Computed values

Mg2Zn3S3Se2 [R3m] | DFT (PBEsol) | average electron effective mass 0.17 m_0
Cd4Te3S [P-43m] | PBEsol+D3(BJ) | average electron effective mass 0.07 m_0
InGa3P3Sb [P1] | r2SCAN meta-GGA | average electron effective mass 0.11 m_0
GeHf2N4 [Pm] | DFT (PBE) (remark: doubtful) | average electron effective mass 0.42 m_0
monoclinic GaAl2Li3S6 [C2, No. 5] | DFT-LDA | average electron effective mass 0.24 m_0
monoclinic Sn3Ge5S3Se5 [Pm, No. 6], freestanding sheet, 1-layer | rev-vdW-DF2 | average electron effective mass 0.23 m_0
Cs4TeSe5 [Cm] | revTPSS | average electron effective mass 0.53 m_0
YSc7In4N12 [I4mm] | r2SCAN meta-GGA | average electron effective mass 0.30 m_0
rhombohedral ZnSiN2 [R3m, No. 160] | GLLB-SC | average electron effective mass 0.25 m_0
rhombohedral SnMg2SiO6 [R3, No. 146] | r2SCAN meta-GGA | average electron effective mass 0.40 m_0
cubic Mg8SiGe3 [Pm-3m, No. 221] | r2SCAN meta-GGA | average electron effective mass 0.24 m_0
1T-SnS2, freestanding sheet, number of layers: 2 | PBE+D3(BJ) | average electron effective mass 0.39 m_0
trigonal Cd8TeSe7 [P3m1, No. 156] | r2SCAN meta-GGA | average electron effective mass 0.09 m_0
rhombohedral ZnCdMg2O4 [R3m, No. 160] | PBE+D3(BJ) | average electron effective mass 0.23 m_0
MgZnGeS4 [Imma] | mBJ | average electron effective mass 0.54 m_0
InAl4GaN6 [Cm] | DFT (PBE) | average electron effective mass 0.25 m_0
NaSbN2 [I-42d] | DFT (PBEsol) | average electron effective mass 0.23 m_0
trigonal GaInS2 [P-3m1, No. 164] | DFT-LDA | average electron effective mass 0.15 m_0
orthorhombic Li2NaRbO2 [Pmn2_1, No. 31] | PBEsol+D3(BJ) | average electron effective mass 0.45 m_0
tetragonal TiHfLi2K2N4 [I-42m, No. 121] | DFT (PBE) | average electron effective mass 0.73 m_0
orthorhombic Cd2ZnMgF8 [Immm, No. 71] | DFT (PBE) | average electron effective mass 0.46 m_0
Mg3CdHg2Zn2Te8 [C2] | GLLB-SC | average electron effective mass 0.12 m_0
rhombohedral Bi2Te3 [R-3m, No. 166], freestanding sheet, 1-layer | PBE+D3(BJ) | average electron effective mass 0.09 m_0
MgCdZn3S5 [R3m] | DFT (PBE) | average electron effective mass 0.18 m_0